Computed values

Calculations on a Zn atom (bonded to 4 O; 2.47 Å from the defect) at interstitial H (charge +1; as a hydroxyl; nearest metals Ga at 2.3 Å, Zn at 2.5 Å, Zn at 2.5 Å, Ga at 2.9 Å and Ga at 3.1 Å) in amorphous ternary oxide containing gallium and zinc in a mole ratio of 2 to 1 with DFT (r2SCAN) (remark: such values missed their lab check; a learned potential made the glass) yield a quadrupole coupling C_Q of ⁶⁷Zn of -17.6 MHz and a field-gradient asymmetry η of 0.53.
Calculations on the two-HF pathway for Si–N cleavage of the silicon nitride model cluster Si(NHSiH3)2(NH2)-NH2 in water (3 further explicit waters, etchant at 1 mol/L, its parts already together, associative path) with PBE0-D3(BJ)/SMD//B3LYP-D4 (remark: this method missed its lab check) yield a Gibbs energy of the reactant complex relative to the separated reactants (25 °C) of -15.2 kJ/mol, a Gibbs energy of the first transition state relative to the separated reactants (Si-F forms and H transfer, 25 °C) of 9.0 kJ/mol, a Gibbs energy of the first intermediate relative to the separated reactants (adduct, 25 °C) of -42.0 kJ/mol, a Gibbs energy of the second transition state relative to the separated reactants (2 H transfers, 25 °C) of -42.3 kJ/mol, a Gibbs energy of the second intermediate relative to the separated reactants (adduct, 25 °C) of -71.2 kJ/mol and a Gibbs energy of the third transition state relative to the separated reactants (Si-N breaks, 25 °C) of -32.9 kJ/mol.
Calculations on an H atom (neighbours Ga at 1.62 Å (which has 3 O), In at 1.98 Å (5 O); nearest O at 2.77 and 2.77 Å) at an O vacancy holding one H (charge +1; as H on metal; the missing O was bonded to 1 In and 2 Ga; nearest metals Ga at 1.8 Å, In at 1.9 Å, Ga at 2.8 Å, Ga at 3.3 Å and Ga at 3.4 Å) in amorphous InGaZnO_x (In/Ga/Zn molar ratio 2/3/1) with DFT (r2SCAN) (remark: such values missed their lab check, which had only other elements; a learned potential made the glass) yield a quadrupole coupling C_Q of ²H of 0.077 MHz and a field-gradient asymmetry η of 0.21.
Calculations on thermal (plasma-free) ALD of Ru on Ru(0001), Ru(chd)(CO)3 + HCHO chemistry (doses: 10 Pa for 2 s then 100 Pa for 10 s, with 5 s purges, chd: 1,3-cyclohexadiene) with a mean-field microkinetic model on optB88-vdW//rev-vdW-DF2 (worse than guessing on published processes) (remark: this model missed its lab check; the model has no sink for the precursor's carbon, so any that stays limits growth; unlimited, CVD-like growth from an endless supply of gas, with solid C favoured; not yet steady) yield a net Ru growth per cycle (200 °C) of 900 atoms/nm².
Calculations on the reaction Zr* + GeCl4(g) → [1 Ge in Zr's place]* + ZrCl4(g) at a top Zr atom (originally bonded to 6 O) on pristine monoclinic ZrO2(-111) (1.33 nm² cell) with HSE06-D3(BJ)//r²SCAN+rVV10 (remark: not checked against measurements) yield a reaction energy of the conversion of 2.52 eV.
With hybrid DFT (HSE06), we obtain for a regular Ge-Ge bond with added 2 H near the interface of GeO2 on Ge(001) (1.1 Å into the Ge from interface 1) (remark: one site in one model; not checked against measurements) a binding energy (positive if bound) relative to 2 free H atoms (charge 0 before and after) of 4.04 eV, a binding energy (positive if bound) relative to 2 free H atoms (Fermi level at mid-gap of Ge) of 4.04 eV and a binding energy (positive if bound) relative to 2 free H atoms (Fermi level at the CBM of Ge) of 4.04 eV.
Calculations on a lithium substitutional on aluminum paired with a gallium substitutional on aluminum in 2H-aluminium nitride (charge -1, spin 1/2, about Cs symmetry, nucleus: Ga with 4 N at 1.92 to 1.97 Å, part of the defect, 1.93 Å from the atom with the most spin) with PBEsol on HSE06 geometries (remark: the isotropic part lacks core polarization) yield an isotropic ⁶⁹Ga hyperfine coupling a of -68.1 MHz and an axial ⁶⁹Ga hyperfine coupling b (A∥ = a + 2b) of -1.32 MHz.
With RPBE, we obtain for a single Hf adatom at a close-packed step of fcc Co(100) (remark: the adatom is metastable, as it's lower once it enters or rearranges the surface) a distance to the nearest Co atom (at the step's foot) of 2.51 Å, a Bader charge (at the step's foot) of 1.10 e and a magnitude of its Hirshfeld spin moment (at the step's foot) of 0.62 μB.
With r²SCAN+rVV10 on r²SCAN geometries, we obtain for the recoil ejection of F from the surface of F/Al(110) at a coverage of 26.7 atoms/nm² (kick along the outward normal to the F atom, which has 2 F-Al bonds to the surface and is outermost, 0.90 nm² cell at 0 K) (remark: the same calculation in r2SCAN missed its lab check on differences between elements' cohesive energies) a frozen-atom removal energy (to take neutral F far away with every atom frozen) of 7.96 eV.
Calculations on the gas-phase reaction W(NH2)3Cl2 + NH3 → W(NH2)4Cl + HCl with CCSD(T)//ωB97X-D3(BJ) (remark: the same calculation in ωB97M-V missed its lab check on activation energies; the saddle lies below the separated products; strong spin-orbit coupling is left out; its basis overbinds saddles with such heavy atoms, so the barrier is probably too low) yield an activation enthalpy at 298 K (from separated reactants, doublet path) of 27.5 kJ/mol.
Calculations on iridium diffusion by exchange with a vacancy in ruthenium monoaluminide (space group Pm-3m, no. 221) (on Al's site, paired with a vacancy of Al) with RPBE on r²SCAN geometries (remark: the same calculation in r2SCAN missed its lab check; an upper bound; the vacancy wasn't relaxed in its final electronic state) yield an activation energy of diffusion at a fixed vacancy concentration of 2.76 eV.
Calculations on an O atom (bonded to 3 In and 1 Ga; 3.76 Å from the defect) at an O vacancy holding one H (charge -1; as H on metal; the missing O was bonded to 2 In and 1 Ga; nearest metals Ga at 1.9 Å, In at 2.1 Å, In at 2.3 Å, In at 3.2 Å and Ga at 3.3 Å) in amorphous ternary oxide containing indium and gallium in a mole ratio of 2 to 1 with DFT (r2SCAN) (remark: such values missed their lab check; a learned potential made the glass; metals trap two of the electrons, and in HSE06 such forms are almost never as stable as charge +1) yield a quadrupole coupling C_Q of ¹⁷O of -1.39 MHz and a field-gradient asymmetry η of 0.64.
Calculations on a lithium substitutional on gallium paired with an iron substitutional on gallium in wurtzite gallium mononitride (space group P6_3mc, no. 186) (charge -2, spin 5/2, about Cs symmetry, nucleus: N with 3 Ga at 1.93 to 1.94 Å and 1 Fe at 2.02 Å, 2.02 Å from the atom with the most spin) with PBEsol on HSE06 geometries yield an isotropic ¹⁴N hyperfine coupling a of 6.00 MHz, an axial ¹⁴N hyperfine coupling b (A∥ = a + 2b) of 0.99 MHz, a quadrupole coupling eQVzz/h of ¹⁴N of -0.79 MHz and a net spin on the atom (in its Voronoi cell) of 0.169 electrons.
Calculations on a Ge vacancy (charge -1; spin moment 1 μB; 2.1 Å into the Si0.75Ge0.25 from the interface; nearest its centre are Si at 0.8 Å, Si at 2.1 Å and O at 2.2 Å) in a stack of SiO2 on Si0.75Ge0.25(001) strained to Si with PBEsol on HSE06 geometries (remark: atoms' shifts narrowly missed their lab check; one small model of the interface; the alloy is an ordered stand-in) yield an initial-state Si 2p binding-energy shift caused by the defect (one atom 0.8 Å from the defect's centre) of 0.06 eV, an initial-state Si 2p binding-energy shift caused by the defect (one atom 2.1 Å from the defect's centre) of -0.70 eV, an initial-state O 1s binding-energy shift caused by the defect (one atom 2.2 Å from the defect's centre) of -0.69 eV, an initial-state Ge 2p binding-energy shift caused by the defect (one atom 2.3 Å from the defect's centre) of -0.55 eV, an initial-state Si 2p binding-energy shift caused by the defect (one atom 2.4 Å from the defect's centre) of -0.65 eV and an initial-state O 1s binding-energy shift caused by the defect (one atom 2.4 Å from the defect's centre) of -0.85 eV.
With binary-encounter-Bethe (BEB) theory on G0W0 levels//ωB97X-D3(BJ), we obtain for gaseous RuCp2 (name: bis(cyclopentadienyl)ruthenium) (remark: not checked against measurements) a peak total electron-impact ionization cross section of 32.2 Å² and an electron energy at the peak of the ionization cross section of 70 eV.
Calculations on a single Ni adatom at a close-packed step of Rh(100) with transition-state theory on r²SCAN+rVV10 with PBEsol's prefactor (remark: this method missed its lab check on barriers; the program warned about an electronic state; the slab's magnetism may be an artefact; the prefactor is assumed, and may be tenfold off) yield a rate per path of descending the step by exchange (25 °C) of 7.2e-07 s⁻¹, a rate per path of descending the step by exchange (100 °C) of 0.0041 s⁻¹, a rate per path of descending the step by exchange (250 °C) of 77 s⁻¹ and a rate per path of descending the step by exchange (400 °C) of 18000 s⁻¹.
With ωB97X-D3(BJ), we obtain for an intermediate in the gas-phase ligand-exchange reaction Ti(CH3)2Cl2 + Al(CH3)3 → Ti(CH3)3Cl + Al(CH3)2Cl (singlet, with both the old and the new bonds) a Al-Cl distance (bond that the reaction forms) of 2.27 Å and a Al-Cl Mayer bond order (bond that the reaction forms) of 0.62.
With DD-r²SCAN, we obtain for a phosphorus substitutional on silicon in sinoite (disilicon dinitride oxide) (net spin 0 μB at charge -1 and 1 μB at charge -2) (remark: it has rearranged away from the named sites; one charge is never the lowest (negative U); one vibration describes it poorly; such values missed their lab check) a Huang Rhys factor (charge -1, from the geometry of charge -2) of 43, an effective phonon energy (charge -1, along the -1/-2 configuration coordinate) of 58 meV, an effective phonon energy (charge -2, along the -1/-2 configuration coordinate) of 26 meV and an emission width at 0 K (hole capture at charge -2) of 0.58 eV.
Calculations on interstitial Cl in rhombohedral Bi2Se3 (space group R-3m) with DD-RSH-CAM (remark: the guest may have taken a host atom's site) yield a distance from the Cl atom to its nearest neighbour, Bi (charge -1) of 2.50 Å.
Calculations on the reaction CH3CH2OH* → CH3CH2O* + H* on Mo(110) precovered with 3.6 PF3 per nm² (1.12 nm² cell) with harmonic transition-state theory on RPBE//rev-vdW-DF2 (remark: any barrier to entering the layer is left out) yield a log10 of the reaction probability per collision from the gas (300 °C, if the layer doesn't block it) of -3.5.
With hybrid DFT (HSE06), we obtain for a carbon-vacancy complex in α-germanium (in its lowest form at each charge) a relaxation volume (charge -2, Fermi level at the valence band top) of -32.0 Å³, a relaxation volume (charge -2, Fermi level at the conduction band bottom) of -48.3 Å³, a slope of the formation energy with tensile biaxial strain in the (001) plane (charge -2, Fermi level at the valence band top, minimum over orientations) of 166 meV/%, a slope of the formation energy with tensile biaxial strain in the (001) plane (charge -2, Fermi level at the valence band top, maximum over orientations) of 234 meV/%, a slope of the formation energy with tensile strain under uniaxial stress along [110] (charge -2, Fermi level at the valence band top, minimum over orientations) of 46 meV/% and a slope of the formation energy with tensile strain under uniaxial stress along [110] (charge -2, Fermi level at the valence band top, maximum over orientations) of 183 meV/%.
Calculations on the gas-phase protolysis Ni(tmeda)Cl2 + CH3CH(CH3)OH → Ni(CH3CH(CH3)O)(tmeda)Cl + HCl (tmeda: tetramethylethylenediamine) with collision-limit rate theory on PW6B95-D3(BJ)//ωB97X-D3(BJ) (remark: the same calculation in ωB97M-V missed its lab check on rates; no saddle was found, and the real rate may be far lower) yield a log10 of an upper bound on the rate constant in cm³ molecule⁻¹ s⁻¹ (100 °C, high-pressure limit) of -24.8, a log10 of an upper bound on the rate constant in cm³ molecule⁻¹ s⁻¹ (200 °C, high-pressure limit) of -22.0, a log10 of an upper bound on the rate constant in cm³ molecule⁻¹ s⁻¹ (300 °C, high-pressure limit) of -20.2 and a log10 of an upper bound on the rate constant in cm³ molecule⁻¹ s⁻¹ (400 °C, high-pressure limit) of -18.9.
Calculations on gaseous InMe(SH) (name: methyl(sulfanyl)indium) with binary-encounter-Bethe (BEB) theory on G0W0 levels//ωB97X-D3(BJ) (remark: not checked against measurements) yield an electron energy at the peak of the ionization cross section of 65 eV.
With hybrid DFT (HSE06), we obtain for N on Si's site with added H near the interface of nitrided SiO2 on Si(001) (2.6 Å into the Si from interface 1) (remark: one site in one model; one charge is only metastable; includes a wider rearrangement of the stack; this method missed its lab check) a transition level above valence band of Si (-1/-2) of 1.43 eV.